Ba4 Ir1 Pd1 (space group C2/c, No. 15) | r2SCAN+rVV10 | magnetic moment per atom: 0.00 μ_B/atom
La1 N4 Sr5 (space group C2/m, No. 12) | r²SCAN | magnetic moment per atom: 0.00 μ_B/atom
Cl6 Cu2 Li1 Pb1 (space group C2, No. 5) | r2SCAN+U+rVV10 | magnetic moment per atom: 0.00 μ_B/atom
C5 Cl3 N2 S3 (space group P21/c, No. 14) | r2SCAN+rVV10 | magnetic moment per atom: 0.00 μ_B/atom
Cr1 Fe1 Ge1 Mn1 (space group I-4m2, No. 119) | r²SCAN | magnetic moment per atom: 0.69 μ_B/atom
Ag1 Mo1 O8 S2 (space group C2/m, No. 12) | r2SCAN+U | magnetic moment per atom: 0.00 μ_B/atom
Cu2 Li2 Na1 O4 (space group C2/m, No. 12) | r²SCAN | magnetic moment per atom: 0.00 μ_B/atom
Rb2CrF8 (space group C2/m) | r²SCAN | magnetic moment per atom: 0.00 μ_B/atom
BaAg2AsS4 (space group I222) | r2SCAN+rVV10 | magnetic moment per atom: 0.00 μ_B/atom
Sb1 Se2 Sr4 (space group Cmcm, No. 63) | r2SCAN+rVV10 | magnetic moment per atom: 0.00 μ_B/atom
Ba6 Br3 Ir1 S2 (space group C2/m, No. 12) | r2SCAN+rVV10 | magnetic moment per atom: 0.00 μ_B/atom
Ca5 Sr1 (space group Cm, No. 8) | r²SCAN | magnetic moment per atom: 0.01 μ_B/atom
K2NpSnBr8 (space group P2/m) | r2SCAN+rVV10 | magnetic moment per atom: 0.25 μ_B/atom
CrGeOS (space group P1) | r²SCAN | magnetic moment per atom: 0.00 μ_B/atom
Al2 C1 La6 (space group Fm-3m, No. 225) | r²SCAN | magnetic moment per atom: 0.00 μ_B/atom
Ag2 Ca1 F6 (space group P-1, No. 2) | r2SCAN+rVV10 | magnetic moment per atom: 0.00 μ_B/atom
Ti2O2F3 (space group Cc) | r2SCAN+U | magnetic moment per atom: 0.14 μ_B/atom
V3TeBr4Cl3 (space group P1) | r2SCAN+U+rVV10 | magnetic moment per atom: 0.55 μ_B/atom
Cu3 F8 Zn1 (space group P1, No. 1) | r²SCAN | magnetic moment per atom: 0.00 μ_B/atom
Al2 Ca2 Sr1 (space group C2/m, No. 12) | r²SCAN | magnetic moment per atom: 0.00 μ_B/atom
hcp Y (space group P63/mmc) | B3LYP | magnetic moment per atom: 0.62 μ_B/atom
Br4 Cu1 Li1 Rb1 (space group P-1, No. 2) | r2SCAN+rVV10 | magnetic moment per atom: 0.00 μ_B/atom
Bi4 Co1 Fe3 O12 (space group P1, No. 1) | r2SCAN+U | magnetic moment per atom: 0.05 μ_B/atom
Ce1 Cu2 O2 S2 Y1 (space group P4mm, No. 99) | r²SCAN | magnetic moment per atom: 0.12 μ_B/atom